DFT results

PaIrZn [Pnma], (210) face by RPBE -> carbon adsorption energy calculated with the RPBE functional 2.02 eV
Co5Ni3Si4 [Pm], (013) surface by RPBE -> carbon adsorption energy calculated with the RPBE functional 2.02 eV, oxygen adsorption energy calculated with the RPBE functional -0.30 eV, RPBE adsorption energy difference E_ads(C) − E_ads(O) 2.32 eV